Computed values

Ge diffusion in bulk Cu by r²SCAN (remark: this method missed its lab check) => E_m of the substitutional Ge–Cu vacancy pair 0.80 eV